Computed values

Within rev-vdW-DF2, hexagonal GeSb₄Te₇ (+4.5% shear deformation between [0001] and [11̄00]) is found to have an energy relative to the unstrained cell of 7.309 meV/atom and a shear stress of 1.666 GPa.

triclinic In₄Te₄Zr in P1̄, triclinic (uniaxial strain ∥ [001]: +1%) was studied in N12, where its energy relative to the unstrained cell equals 0.301 meV/atom and its uniaxial stress, positive in tension equals 0.394 GPa.